Computed values

La2YTl3Se6 in C2/m, no. 12 / MS-B86bl (remark: doubtful: it includes the strain energy of another functional's geometry) / energy of mixing from LaTlSe2 and YTlSe2 in the R-3m structure: 3.848 meV/atom